## CoH adsorbed on Si-terminated CoSi2(111)
rev-vdW-DF2 results
closest Co(ads)–Si(surf) contact: 2.19 Å
shortest Co-Co bond length at the adsorbate/surface interface: 2.44 Å
closest H(ads)–Co(surf) contact: 1.71 Å
adsorbate Co–H bond length: 1.63 Å